- C$_{6}$H$_{14}$N$_{8}$O$_{4}$S$_{2}$ (space group No. 15): r²SCAN+rVV10 hole effective mass along the b axis 2.6 m_e, hole effective mass at 3 degrees from the direction perpendicular to the ab plane 5.2 m_e, m* of holes at 3° from the a-axis 33 m_e
- Er$_{3}$NdK$_{4}$Se$_{8}$ (space group No. 166): r²SCAN+rVV10 hole effective mass m$_{h}$* in the (001) plane 0.50 m_e, hole eff. mass (c direction) 2.9 m_e
- C9H21AuBr5P (space group Cc): r²SCAN+rVV10 hole effective mass at 14° from the c axis 7.1 m_e, m* of holes at 14° from the normal to (100) 15 m_e, hole effective mass along the b axis 21 m_e
- C$_{12}$H$_{12}$N$_{2}$O$_{16}$Yb$_{2}$ (space group No. 2): r²SCAN+rVV10 hole effective mass at 13° from the b axis 5.7 m_e, m* of holes at 13° from the a-axis 10 m_e, hole effective mass at 10 degrees from the direction perpendicular to the ab plane 24 m_e
- Au$_{2}$Na$_{4}$SbP (space group No. 38): DFT (r2SCAN) a-axis hole mass m$_{h}$,a 0.21 m_e, hole effective mass along the b axis 0.84 m_e, hole eff. mass (c direction) 1.3 m_e
- Rb2KTlBr4 (space group P2/m): r²SCAN+rVV10 hole effective mass at 8° from the c axis 2.6 m_e, hole effective mass along the b axis 4.2 m_e, m* of holes at 8° from the normal to (100) 5.4 m_e
- Na3LaU2N6 (space group C2/m): DFT (r2SCAN) m* of holes at 18° from the normal to (100) 0.64 m_e, hole effective mass along the b axis 3.2 m_e, hole effective mass at 18° from the c axis 5.6 m_e
- titanium(III) oxychloride (space group No. 59): r²SCAN+U+rVV10 a-axis hole mass m$_{h}$,a 2.0 m_e, hole effective mass along the b axis 6.6 m_e, hole eff. mass (c direction) 23 m_e
- CaV$_{2}$O$_{9}$P$_{2}$ (space group No. 62): r²SCAN+U hole effective mass along the b axis 1.9 m_e, hole eff. mass (c direction) 7.0 m_e
- UY$_{2}$Rb$_{2}$Se$_{6}$ (space group No. 12): r²SCAN+rVV10 hole effective mass along the b axis 4.4 m_e, a-axis hole mass m$_{h}$,a 11 m_e
- NiZnLa$_{2}$O$_{6}$ (space group No. 12): r²SCAN+U hole effective mass along the b axis 0.81 m_e, hole effective mass at 5° from the c axis 1.2 m_e, m* of holes at 5° from the normal to (100) 3.4 m_e
- CmHI$_{2}$ (space group No. 160): r²SCAN+rVV10 hole effective mass m$_{h}$* in the (001) plane 1.4 m_e, hole eff. mass (c direction) 1.0 m_e